* Y2GaBSb4 (space group Pm): DFT (PBEsol) density 5.907 g/cm3, mean nearest-neighbour distance 2.543 Å, cell parameter a 6.021 Å, lattice constant b 4.017 Å, c-axis lattice parameter 8.664 Å, conventional unit-cell parameter β 90.98 degrees
* S (space group P3121): DFT (PBEsol) density 2.136 g/cm3, mean nearest-neighbour distance 2.069 Å, cell parameter a 4.436 Å, c-axis lattice parameter 4.387 Å, average S-site bond length (2 nearest neighbors) 2.069 Å [experimental value: S (orthorhombic, Fddd): density = 2.1 g/cm³]
* RhTi2 (space group I4/mcm): r2SCAN meta-GGA density 6.656 g/cm3, mean nearest-neighbour distance 2.625 Å, cell parameter a 6.038 Å, c-axis lattice parameter 5.437 Å, average Ti-site bond length (15 nearest neighbors) 3.051 Å [experimental value: RhTi2 (phase not stated): density = 6.76 g/cm³]
* HfSSe (space group R3m): PBE+D3(BJ) density 7.032 g/cm3, mean nearest-neighbour distance 2.598 Å, cell parameter a 3.564 Å, c-axis lattice parameter 18.64 Å, average Hf-site bond length (6 nearest neighbors) 2.621 Å
* GeSi (space group Fm-3m): r2SCAN meta-GGA density 4.750 g/cm3, mean nearest-neighbour distance 2.601 Å, cell parameter a 5.203 Å, average Si-site bond length (6 nearest neighbors) 2.601 Å
* Ti2SrCaO6 (space group Fm-3m): DFT (PBEsol) density 4.573 g/cm3, mean nearest-neighbour distance 2.096 Å, cell parameter a 7.742 Å, average Ca-site bond length (12 nearest neighbors) 2.737 Å
* SnHfSr2O6 (space group P4/mmm): DFT-LDA density 7.125 g/cm3, mean nearest-neighbour distance 2.184 Å, cell parameter a 4.056 Å, c-axis lattice parameter 8.054 Å, average Sn-site bond length (4 nearest neighbors) 2.016 Å
* WNbCN (space group Pm): r2SCAN meta-GGA density 10.84 g/cm3, mean nearest-neighbour distance 2.044 Å, cell parameter a 5.288 Å, lattice constant b 3.030 Å, c-axis lattice parameter 5.989 Å, conventional unit-cell parameter β 105.0 degrees